First-principles data

1. Dy2BiO2 (space group I4/mmm): r2SCAN dysprosium 5d density of states at the Fermi energy per eV per dysprosium atom 0.052, bismuth 6s density of states at the Fermi energy per eV per bismuth atom 0.015, bismuth 6p density of states at the Fermi energy per eV per bismuth atom 0.41, oxygen 2p density of states at the Fermi energy per eV per oxygen atom 0.010
2. Sc3HfNi2 (space group Pmc21, orthorhombic): r2SCAN scandium 3d density of states at the Fermi energy per eV per scandium atom 0.89, hafnium 5d density of states at the Fermi energy per eV per hafnium atom 0.87, nickel 3d density of states at the Fermi energy per eV per nickel atom 0.34
3. Mg3Ag3Ga8 (space group Immm, orthorhombic): r2SCAN silver 4d density of states at the Fermi energy per eV per silver atom 0.040, gallium 4s density of states at the Fermi energy per eV per gallium atom 0.052, gallium 4p density of states at the Fermi energy per eV per gallium atom 0.22
4. VRu3Si (space group Cmcm, orthorhombic): r2SCAN vanadium 3d density of states at the Fermi energy per eV per vanadium atom 0.38, ruthenium 4d density of states at the Fermi energy per eV per ruthenium atom 0.64, silicon 3p density of states at the Fermi energy per eV per silicon atom 0.071
5. Y7Zn3 (space group Amm2): r2SCAN yttrium 4d density of states at the Fermi energy per eV per yttrium atom 1.20, zinc 3d density of states at the Fermi energy per eV per zinc atom 0.019
6. TiMoAs4 (space group Cm, monoclinic): r2SCAN titanium 3d density of states at the Fermi energy per eV per titanium atom 0.13, molybdenum 4d density of states at the Fermi energy per eV per molybdenum atom 0.077, arsenic 4s density of states at the Fermi energy per eV per arsenic atom 0.002, arsenic 4p density of states at the Fermi energy per eV per arsenic atom 0.030
7. NbNiZn (space group Pmma, orthorhombic): r2SCAN niobium 4d density of states at the Fermi energy per eV per niobium atom 0.74, nickel 3d density of states at the Fermi energy per eV per nickel atom 0.32, zinc 3d density of states at the Fermi energy per eV per zinc atom 0.012
8. Ta2Nb10RhAu3 (space group Pmmm, orthorhombic): r2SCAN tantalum 5d density of states at the Fermi energy per eV per tantalum atom 0.97, niobium 4d density of states at the Fermi energy per eV per niobium atom 1.61, rhodium 4d density of states at the Fermi energy per eV per rhodium atom 0.53, gold 5d density of states at the Fermi energy per eV per gold atom 0.33